DFT results

Mg5HfPd6 (space group Immm) / r2SCAN / resistivity times mean free path along worst axis 15.0 ×10⁻¹⁶ Ω m²
Bi$_{2}$Cs$_{3}$ (space group C2/c) / r2SCAN+rVV10 / resistivity times mean free path along worst axis 248 ×10⁻¹⁶ Ω m² / spin polarisation of current -100 %
Pt$_{3}$PdLa$_{2}$P$_{4}$ (space group P$\bar{4}$m2) / r2SCAN / resistivity times mean free path along worst axis 50.0 ×10⁻¹⁶ Ω m²
Sr4Al3Ge (space group Pmm2) / r2SCAN / resistivity times mean free path along worst axis 65.4 ×10⁻¹⁶ Ω m² / spin polarisation of current -13 %
Bi$_{2}$PtZr$_{6}$ (space group P$\bar{6}$2m) / r2SCAN / resistivity times mean free path along worst axis 59.5 ×10⁻¹⁶ Ω m²
In$_{3}$AgPdNiGd$_{3}$ (space group P$\bar{6}$) / r2SCAN / resistivity times mean free path along worst axis 28.4 ×10⁻¹⁶ Ω m² / spin polarisation of current -10 %
Pt$_{2}$MoTi (space group P4/mmm) / r2SCAN / resistivity times mean free path along worst axis 10.5 ×10⁻¹⁶ Ω m²
BiPd$_{9}$Zr$_{2}$ (space group P4/mmm) / r2SCAN / resistivity times mean free path along worst axis 67.8 ×10⁻¹⁶ Ω m²
DyRh₂B₂C (space group I4/mmm) / r2SCAN / resistivity times mean free path along worst axis 15.2 ×10⁻¹⁶ Ω m²
AuFeZr$_{2}$ (space group P4/mmm) / r2SCAN / resistivity times mean free path along worst axis 22.6 ×10⁻¹⁶ Ω m²
Y$_{2}$LaBa$_{3}$Te$_{6}$ (space group C2/m) / r2SCAN+rVV10 / resistivity times mean free path along worst axis 28.3 ×10⁻¹⁶ Ω m²
BiAg$_{5}$Te$_{6}$ (space group C2/m) / r2SCAN+rVV10 / resistivity times mean free path along worst axis 17.4 ×10⁻¹⁶ Ω m²
RbMnTc2O8 (space group P-3) / r2SCAN / resistivity times mean free path along worst axis 136 ×10⁻¹⁶ Ω m² / spin polarisation of current -100 %
Cr$_{2}$Mo$_{2}$Ti (space group Cmcm) / r2SCAN / resistivity times mean free path along worst axis 16.0 ×10⁻¹⁶ Ω m² / spin polarisation of current -11 %
Bi7Cu4S12 (space group C2/m) / r2SCAN / resistivity times mean free path along worst axis 408 ×10⁻¹⁶ Ω m²
Bi$_{2}$Pd$_{8}$Te (space group C2/m) / r2SCAN / resistivity times mean free path along worst axis 28.6 ×10⁻¹⁶ Ω m²